Calculated properties

formula & system & functional & remark & incident electron energy at maximum ionization cross section [eV] \\
\hline
gaseous In(OH2) & name: aquaindium & binary-encounter-Bethe (BEB) theory on G0W0 levels//ωB97X-D3(BJ) & not checked against measurements & 60 \\
gaseous SnH2F & name: fluorodihydridotin & binary-encounter-Bethe (BEB) theory on G0W0 levels//ωB97X-D3(BJ) & not checked against measurements & 73 \\
gaseous NH2 & name: amino radical & binary-encounter-Bethe (BEB) theory on G0W0 levels//ωB97X-D3(BJ) & not checked against measurements & 82 \\
gaseous GeMe3(CF3) & name: trimethyl(trifluoromethyl)germane & binary-encounter-Bethe (BEB) theory on G0W0 levels//ωB97X-D3(BJ) & not checked against measurements & 85 \\
gaseous AlMeEt & name: ethyl(methyl)aluminium & binary-encounter-Bethe (BEB) theory on G0W0 levels//ωB97X-D3(BJ) & not checked against measurements & 64 \\
gaseous MgCp(OtBu) & name: (tert-butoxo)(cyclopentadienyl)magnesium & binary-encounter-Bethe (BEB) theory on G0W0 levels//ωB97X-D3(BJ) & not checked against measurements & 72 \\
gaseous AlMe(NMe2)2 & name: bis(dimethylamido)(methyl)aluminium & binary-encounter-Bethe (BEB) theory on G0W0 levels//ωB97X-D3(BJ) & not checked against measurements & 71 \\
gaseous Mg(vinyl)Cl & name: chloro(vinyl)magnesium & binary-encounter-Bethe (BEB) theory on G0W0 levels//ωB97X-D3(BJ) & not checked against measurements & 64 \\
gaseous SbO2Br & name: bromodioxoantimony & binary-encounter-Bethe (BEB) theory on G0W0 levels//ωB97X-D3(BJ) & not checked against measurements & 76 \\
gaseous TeOCl2 & name: dichlorooxotellurium & binary-encounter-Bethe (BEB) theory on G0W0 levels//ωB97X-D3(BJ) & not checked against measurements & 72 \\
gaseous XeF3 & name: xenon trifluoride & binary-encounter-Bethe (BEB) theory on G0W0 levels//ωB97X-D3(BJ) & not checked against measurements & 100 \\
gaseous SiCl3I & name: trichloroiodosilane & binary-encounter-Bethe (BEB) theory on G0W0 levels//ωB97X-D3(BJ) & not checked against measurements & 64 \\